{"compound": "trigonal Cd5HgS4Se2", "space_group": "#156", "method": "hybrid DFT (HSE06)", "calculated Eg [eV]": 1.39}